Simulation summary

Crystal	Symmetry	Case	Functional	Remark	Result
tetragonal (P42/nmc) phase of Hf0.5Zr0.5O2 doped with Mg on 3.12% of cation sites, with 1.56% of the O sites vacant for charge compensation	-	lattice-matched to the polar phase's (001) plane under -2% biaxial strain, own minimum-energy orientation, cation disorder from a single Zr16Hf15MgO63 SQS	HSE06 on r2SCAN+rVV10 geometries	not checked against measurements	HOMO energy relative to the polar Pca2_1 film, anion-aligned -0.08 eV; ΔE_CBM vs polar Pca21 film (anion alignment) 0.31 eV
the reaction C2H5* → CH3* + CH2* on Ru/Si-terminated CsCl-type RuSi(110)	-	-	harmonic transition-state theory on optB88-vdW//rev-vdW-DF2	the same calculation in rev-vdW-DF2 missed its lab check on barriers	log10 of the forward rate coefficient in s⁻¹ at 200 °C -7.3; log10 of the forward rate coefficient in s⁻¹ at 300 °C -3.9; log10 of the forward rate coefficient in s⁻¹ at 400 °C -1.4; log10 of the reverse reaction rate per site in s⁻¹ at unit coverages and 300 °C 2.3
the gas-phase dissociative electron attachment e⁻ + Ru(allyl)Cl(CO)3 → RuCl(CO)3⁻ + allyl	-	-	ωB97M-V//ωB97X-D3(BJ)	not checked against measurements	thermochemical reaction threshold ΔE(0 K) 0.00 eV
CuAl2 (copper dialuminide)	I4/mcm	Ag diffusion via vacancies, Al-site species + V_Al pair, chemical-potential range cut off by elemental precipitation or spontaneous vacancies, stability against other compounds not imposed	optB86b-vdW on r2SCAN geometries	the same calculation in r2SCAN missed its lab check; diffusion in real samples may be far faster	diffusion activation energy at the equilibrium vacancy concentration under Cu-rich conditions 1.57 eV; diffusion activation energy at the equilibrium vacancy concentration under Al-rich conditions 1.81 eV
Al adatom on Al-terminated fluorite PtAl2(111)	-	bulk-truncated surface, most stable termination	RPBE	the same calculation in r2SCAN missed its lab check on pure metals' adatoms	migration energy Em 0.77 eV; Arrhenius activation energy for diffusion (formation + migration), stoichiometric material at 300 °C 1.14 eV
single H atom inserted into amorphous TaN	-	average over simulation cells	DFT-r2SCAN	not checked against measurements; a learned potential made the glass	zero-point correction to the solution energy at the most stable site (from H2 gas) 0.09 eV; zero-point correction to the activation energy of permeation (from H2 gas) 0.06 eV; zero-point correction to the activation energy of diffusion -0.03 eV
the Al adatom on Al-terminated I4/mmm Al4Ca(101)	-	ideal cut, lowest-energy termination	DFT-r2SCAN	this method missed its lab check on pure metals' adatoms; this ideal face wouldn't be stable in equilibrium	energy barrier to migration parallel to [010] 0.63 eV; migration barrier along [010] relative to the lowest metastable state on the path 0.58 eV; Em (⊥ [010]) 1.00 eV
H_i defect in amorphous In-Ga-Zn oxide, cation ratio In:Ga:Zn = 10:1:1	-	sample #1, 177 atoms	DD-PBE0 + transition-state theory with r2SCAN prefactors	a learned potential made the glass; the activation energy is too high, to judge by measurements; the highest saddle's energy is only estimated	diffusion activation energy of the defect (charge state +1, 100–400 °C) 1.71 eV; log10 of the diffusion pre-exponential factor D0 in cm²/s, charge state +1, 100 to 400 °C -0.5
clean Cu(111)	-	reaction RuO4 → RuO3* + O* at a full inhibitor layer of benzenethiol (bound by PhSH → C6H5S* + ½ H2; 5.4 per nm²), 10 Pa gas pressure, 1.48 nm² cell	transition-state theory on r2SCAN+rVV10	not checked against measurements; from a constrained structure, not a true saddle; the adsorbed precursor is ionized, so this holds only at about one per cell; the top may be a constrained point on the way into the layer; with estimated vibrations	lg(A/s⁻¹) for the forward reaction of the adsorbed reactant, T = 250 °C 12.1; log10 of the surface reaction rate constant relative to the adsorbed state, k in s⁻¹, T = 250 °C -22.4
a free-standing (-101) film of 8 cation layers cut from monoclinic (P21/c) Hf0.5Zr0.5O2	-	Hf and Zr in alternate planes, 2×1 cell, bare	PBEsol on r2SCAN+rVV10 geometries	not checked against measurements	surface energy γ (mean of both faces) 1.40 J m⁻²; ΔE vs. bulk monoclinic (P21/c) 383.3 meV per cation; magnitude of the vacuum-level offset between the two faces 0.00 eV
loss of one Cl atom from adsorbed SiCl2 to the surface, forming SiCl* and Cl*, on Si-terminated NiSi2(111)	-	-	RPBE//rev-vdW-DF2	-	activation energy (Ea) relative to the adsorbed reactant state 0.22 eV; transition-state energy referenced to the vapor-phase reactant -0.97 eV
α-cristobalite SiO2(101) with 4.9 single silanols per nm²	-	etch step (*O)2(*S)SiF + HCl(g) → (*O)(*S)SiClF + *OH (HCl breaking the Si-O back bond; S in place of one of the site's O neighbours), 1.63 nm² cell	rev-vdW-DF2//r2SCAN+rVV10	not checked against measurements	adsorption energy of the reactant in the initial state, negative when bound -0.31 eV; reaction energy referenced to the separated reactants 0.83 eV; reaction energy ΔE = E(product) − E(separated reactants), most favorable site found 0.24 eV